Simulation summary

TM predicts that Cd5ZnSSe5 [#156] has a theoretical direct gap Eg,dir of 0.781 eV.
GGA-PBEsol gives Ni5LiP [#123] (under uniaxial strain of +4.5% in the [110] direction, other dimensions fixed) a D(E) averaged from about 0.2 eV below to about 0.2 eV above EF of 1.135 states/eV per atom, a degree of spin polarisation around EF of -23.10 %, a largest atomic spin magnetic moment of 0.173 Bohr magnetons, a strain energy of 17.54 meV/atom and a σ (uniaxial, tension positive) of 10.68 GPa.
PET-OMat-S (machine-learned potential) predicts that CaPt4O8 [#166] has an average volume per atom of 15.0 A^3/atom.
GGA-PBEsol predicts that BaZrO3 (BZO) [#148] (constrained to the SrZrO3 lattice) has an incompressibility of 127 GPa.
PET-OMat-S (machine-learned potential) gives Pd4In3Sn3 [#6] a speed of sound (shear waves, polycrystal) of 1.584 km s⁻¹ and a θD from the mean sound velocity of 192.2 K.
DFT-LDA predicts that CaNb2In4 [#139] has an average volume per atom of 21.0 A^3/atom.
GGA-PBEsol predicts that SrLaVO4 [#63] has a total-energy difference E − E(ordered I4mm) of 2.009 meV/atom, an isotropic Poisson ratio (VRH) of 0.288, an isotropic aggregate VP of 6.456 km s⁻¹, a speed of sound (shear waves, polycrystal) of 3.524 km s⁻¹ and a θD from the mean sound velocity of 496.9 K.
PET-MAD-S 1.6+D3(BJ) (machine-learned potential) predicts that C6H11NO2 [#2] (+1% uniaxial deformation along [010]) has a strain energy of -0.211 meV/atom.
HSEsol gives CH3Br [#36] a theoretical direct gap Eg,dir of 6.011 eV.
LAK gives Cd4HfSiO8 [#10] (remark: doubtful: it includes the strain energy of another functional's geometry) a formation enthalpy of -2.16 eV atom⁻¹.
r2SCAN+D3(BJ) predicts that C18H14O2Se2 [P-1] (+3% biaxial strain in the (001) plane) (remark: doubtful) has a hole eff. mass (directional harmonic avg.) of 1.147 m₀.
SG4 predicts that HfTiO4 [I-4m2] has a theoretical E_gap of 2.26 eV. Experiment gives HfTiO4 (orthorhombic, Pbcn) an optical gap of 3.42 eV (nanostructure, nanocrystalline sputtered film, allowed indirect transition, optical transmission).
PET-OMat-S (machine-learned potential) gives CsAg2TlSe2 [P-3m1] (remark: without LO-TO splitting) a highest-frequency Γ mode without LO–TO splitting of 137 1/cm.
MACE-MPA-0 (machine-learned potential) predicts that Ni3Cu2Ga [Cmmm] (remark: without LO-TO splitting) has a highest-frequency Γ mode without LO–TO splitting of 246 1/cm.
AM05+SOC predicts that MnMoP2 [#194] has a magnetization M of 0.43 Bohr magnetons per atom.
DFT-LDA predicts that VPtS4 [P-3m1] (remark: doubtful: it includes the strain energy of another functional's geometry) has a formation enthalpy of -0.70 eV atom⁻¹.